Calculated properties

PET-OMat-S (machine-learned potential) predicts that AuMnZrS₄ (gold manganese zirconium sulfide) (Imma) has a ΔHf of -0.83 eV/atom.
vdW-DF3-opt2 gives Ba₂BiH (barium bismuth hydride) (P4/nmm) a min. optical phonon freq. at Γ (imag. as negative) of 39.20 cm⁻¹.
HSE06+D3 gives ordered SiS₀.₅Se₁.₅ (C2/m) (C2/m chemical order, 0% hetero-pairs) a total energy with respect to the Cm-ordered phase of 0.440 meV atom⁻¹.
vdW-DF2 gives CdGeZn2O4 (P2/m) a lowest photon energy hν with α ≥ 10 μm⁻¹ of 2.469 eV, an optical reflectance for 589 nm light of 26.01 %, a refractive index at a wavelength of 589 nm of 3.044, an imaginary part of the refractive index at 589 nm of 0.320, a refractive index at a wavelength of 193 nm of 1.926 and an imaginary part of the refractive index at 193 nm of 1.275.
HSE06 hybrid DFT predicts that Ba₂OsN₂ (barium osmium nitride) (I4/mmm) (remark: doubtful: it includes the strain energy of another functional's geometry) has a ΔHf of -0.48 eV/atom.
HSE06+D3 predicts that C₁₆H₁₀ZnN₄O₂ (P1̄) (uniaxial [100] strain of -1.2%) has an a of 3.818 Å, a unit-cell edge length b of 8.462 Å, a lattice parameter c of 10.46 Å, a crystallographic density Dx of 1.794 g cm⁻³, an average nearest-neighbor distance of 1.195 Å and a shortest H–neighbor distance in the first coordination shell of 1.081 Å.
vdW-DF-cx gives TaW4Cr4 (I4/mmm) (at 12 GPa) a DOS within ~0.2 eV of EF of 0.548 states/eV per atom.
SCAN+rVV10 gives hexagonal chromium disilicide (uniaxial [112̄0] strain of -1%) a strain energy of 1.512 meV atom⁻¹ and a σ (uniaxial, tension positive) of -4.150 GPa.
SCAN gives ordered Ba₀.₅Ca₀.₅Sc₂O₄ (F4̄3m) a calculated smallest direct gap of 4.367 eV.
r2SCAN meta-GGA predicts that Zr₂N₂Te (P6₃/mmc) has a V/N of 16.8 Å^3/atom.
vdW-DF-cx predicts that ordered In₀.₆Ga₀.₄P₀.₈As₀.₂ (I4̄m2) (under 3 GPa) has a calculated energy band gap of 0.85 eV.
LAK gives BaGeAs₂O₈ (C2/m) a lowest photon energy hν with α ≥ 10 μm⁻¹ of 5.268 eV, an optical reflectance for 589 nm light of 8.297 %, a refractive index at a wavelength of 589 nm of 1.809, an imaginary part of the refractive index at 589 nm of 0.000, a refractive index at a wavelength of 193 nm of 2.128 and an imaginary part of the refractive index at 193 nm of 0.402.
DFT (PBEsol) gives Mn2BiSb3 (Fmm2) a V/N of 20.7 Å^3/atom.
r2SCAN meta-GGA predicts that MgCu₂F₈ (magnesium copper fluoride) (I422) has an optical transition energy (median) of 4.042 eV.
HSE06 hybrid DFT predicts that LaPtAsO (P4/nmm) has a calculated energy band gap of 0.00 eV.
rVV10 gives C₃H₂₀N₄O₁₀ (Fmm2) (under 4 GPa) an effective mass of electrons of 0.64 m0.